First-principles data

| Formula | Space group | Case | Functional | Remark | Result |
|---|---|---|---|---|---|
| Hf2TiGe2 | P4/mbm | (100) surface plane, thickness t = 10.3 Å | SG4 | - | density of states within about 0.2 eV of the Fermi level 1.064 states/eV per atom |
| MnPdNiGa | I-4m2 | (100) surface plane, thickness t = 3.8 Å | GGA-PBEsol | doubtful | spin polarisation near the Fermi level -0.72 % |
| LaYNi2Ge4 | Amm2 | (110) surface plane, thickness t = 5.9 Å | GGA-PBEsol | - | density of states within about 0.2 eV of the Fermi level 0.514 states/eV per atom |
| Zn2SnSe4 | P-42m | neutral Se vacancy, 28-atom cell, from the pure elements | WC | doubtful: it includes the strain energy of another functional's geometry | defect formation energy 1.78 eV |
| In2AlNAs2 | I-4m2 | - | LDA | doubtful: it includes the strain energy of another functional's geometry | energy of formation -0.17 eV per atom |
| KNa2Cu3P2 | R-3m | - | r²SCAN | - | lattice constant a 5.266 Å; lattice constant c 19.44 Å |
| Y3NiCu2Al3 | P-62m | - | PET-OMat-S (machine-learned potential) | - | lowest optical phonon at the zone centre (negative if imaginary) 99.47 cm⁻¹ |
| CsRb3K2Bi2 | P3m1 | neutral Cs-on-K antisite (next to 3 Bi, 3 Cs and 3 Rb), 32-site supercell, all Δμ = 0 relative to the elemental phases | mBEEF | doubtful: it includes the strain energy of another functional's geometry | defect formation energy 0.25 eV |
| Co7Cu | Fm-3m | Ag substituting for Cu, 1 in 4 | r²SCAN | - | substitution energy 1.25 eV |
| GeS2 | Fdd2 | C substituting for S (site 1 of 3), 1 in 24 | HSE | - | lattice constant a 10.87 Å; lattice constant b 22.81 Å; lattice constant c 8.425 Å; mean distance from the doped site to its 2 nearest neighbours 1.913 Å; change in volume per atom 0.512 % |
| CsRbCaCl4 | I4mm | (100) surface, 13.3 Å film | HSE | - | calculated smallest direct gap 5.912 eV |
| Sr5CaAs4P2 | Amm2 | - | r²SCAN | - | energy of formation -1.28 eV per atom |
| Al5P3AsSb | R3m | O-on-P substitution (site 2 of 3), 1 in every 12 substituted | HSE | - | calculated gap between filled and empty levels 0.000 eV |
| Ba2Pd4ZnIn3 | C222 | - | r²SCAN | - | lattice constant a 6.774 Å; lattice constant b 6.810 Å; lattice constant c 10.41 Å |
| MgCdHgTe3 | Cm | - | HSE | - | shortest distance between two atoms 2.798 Å |
| CaNiSi2 | P63/mmc | (11-20) surface plane, thickness t = 5.8 Å | HISS | doubtful: it includes the strain energy of another functional's geometry | surface energy 1.19 J/m² |
| BaMgSiS4 | P21/m | Al substituting for Mg, 1 in 4 | GGA-PBEsol | doubtful | substitution energy 2.23 eV |
| Ba2MgF6 | I4/mmm | (100) surface, 8.0 Å film | HSE12s+SOC | - | calculated smallest direct gap 8.118 eV |
| GaAl5Sb6 | Pmm2 | - | r²SCAN | - | lattice constant a 4.367 Å; lattice constant b 13.10 Å; lattice constant c 6.161 Å |
| CsIF | I4/mmm | (110) surface plane, thickness t = 6.2 Å | HSE12 | doubtful: it includes the strain energy of another functional's geometry | surface energy 0.05 J/m² |
| RbNa5As2 | Immm | (010) surface plane, thickness t = 8.9 Å | r²SCAN+D3(BJ) | - | ionization potential 2.67 eV |
| La5Si2Sb | Fmmm | Ge-on-Si substitution, 1 in every 8 substituted | SOGGA | - | density of states within about 0.4 eV of the Fermi level 1.173 states/eV per atom |
| La2Ni2Ga | C2/c | (100) surface plane, thickness t = 13.6 Å | HSE | - | calculated band gap 0.00 eV |
| Ge2C | I41/amd | neutral O interstitial, 30-atom cell | r²SCAN | - | density of states within about 0.4 eV of the Fermi level 0.092 states/eV per atom |